First-principles data

Q: What does RPBE on r2SCAN geometries give for Si diffusing by the vacancy mechanism in vanadium aluminum carbide (space group P6_3/mmc) (substitutional on the Al site, paired with V_Al) (remark: the same calculation in r2SCAN missed its lab check)?
A: The activation energy of diffusion at a fixed vacancy concentration is 0.62 eV.

Q: What does HSE06 hybrid DFT give for Na on Ga's site in α-Ga2O3 (space group R-3c) (remark: a charge may not be stable; the host's gap may be too narrow)?
A: The ε(0/-1) − Ev is 1.26 eV, the Ec − ε(0/-1) is 3.38 eV, the ε(-1/-2) − Ev is 1.27 eV and the Ec − ε(-1/-2) is 3.37 eV.

Q: What does RPBE ΔSCF on r2SCAN+rVV10 geometries give for a surface Ti atom (bonded to 8 Si, and to O of the adsorbate; 0.1 Å above the adsorbate-free surface's top heavy atom; one of 2 alike) beside reacted MoO2Cl2 (split into ClMoO2 (on Si and Ti) and Cl (on Ti)) on clean C54-TiSi2(001) (surface concentration Γ = 0.64 nm⁻²) (remark: its lab check passed, but had no case like this; the thin slab distorts; the surface is metastable, as it has a lower form; other products may be lower)?
A: The Ti 2p3/2 core-level shift with respect to the substrate line is 0.79 eV.

Task: estimate the r2SCAN meta-GGA result for migration of the H interstitial in zircon-type ZrSiO4 (path: the lowest for long-range travel along one line, charge +1) (remark: not checked against measurements).
Answer: lowest principal value of the migration dipole tensor, P_saddle − ⟨P_ground⟩ with the ground state averaged over its orientations (positive when it dilates the lattice) -1.7 eV, second-largest eigenvalue of the migration dipole tensor P_sad − ⟨Pgs⟩, ground state averaged over its orientations, positive sign for dilation -0.6 eV and largest eigenvalue of ΔPij = Pij(saddle) − ⟨Pij(ground state)⟩ averaged over orientations (positive for lattice expansion) 2.0 eV

Q: What does DFT (PBEsol) give for an atomic H adsorbate on the (0001)-oriented surface of ruthenium (space group P6_3/mmc) (unreconstructed, with the B step (close-packed, with a triangular microfacet), on the vicinal (01-19) surface with terraces 10.5 Å wide on average, between A and B steps in turn, one H per 8.1 Å of step, with H at the step, bonded to 2 Ru of the step's edge and 1 Ru of the step's foot) (remark: not checked against measurements; on a coarse k-mesh; may be a saddle)?
A: The energy relative to the most stable step site is 0.22 eV.

Task: estimate the r2SCAN+rVV10//rev-vdW-DF2 result for the dissociation of adsorbed SiF4 into adsorbed SiF3 and F on Si-precovered Mo(321) (16.2 Si atoms per nm²) (cell cross-section 1.11 nm^2) (remark: the same calculation in rev-vdW-DF2 missed its lab check on clean surfaces' barriers; the clean surface's value is doubtful; it binds differently on the clean surface).
Answer: ΔEa,app (covered − clean), with gas-phase reference states 1.22 eV

Task: estimate the binary-encounter-Bethe (BEB) theory on Hartree-Fock orbitals with an ωB97M-V threshold result for gaseous Co(C2Me2)(CO)(NO) (name: (2-butyne)(carbonyl)(nitrosyl)cobalt) (remark: not checked against measurements; its ionization threshold is unsure; Hartree-Fock's electronic state may differ from DFT's; spin-contaminated).
Answer: electron-impact ionisation rate coefficient for Maxwellian electrons at kT = 2 eV 4.8e-16 m³/s, electron-impact ionisation rate coefficient for Maxwellian electrons at kT = 3 eV 3.1e-15 m³/s, electron-impact ionisation rate coefficient for Maxwellian electrons at kT = 5 eV 1.9e-14 m³/s and electron-impact ionisation rate coefficient for Maxwellian electrons at kT = 10 eV 9.9e-14 m³/s

Q: What does r2SCAN+rVV10 give for the reaction C6H6N* + H2 → aniline + H* at a full inhibitor layer of aniline (bound by aniline + OH* → C6H6N* + H2O; 4.5 per nm²) on a-Al2O3 slab with 7.2 surface OH per nm² (simulation cell cross-section 1.11 nm²) (remark: one patch of a glass that a learned potential made; the slab has a lower form)?
A: The H–N separation at the saddle point for the bond that forms is 1.59 angstrom, the H–Al separation at the saddle point for the bond that forms is 1.84 angstrom, the H-H distance at the transition state, for a bond that the reaction breaks is 0.84 angstrom, the N-Al interatomic distance at the TS geometry (shorter of two bonds broken in the reaction) is 1.95 angstrom, the nitrogen–aluminum distance in the transition state for the longer of the two such bonds broken in the reaction is 2.92 angstrom and the lower bound on ν_imag of the transition state is 399 1/cm.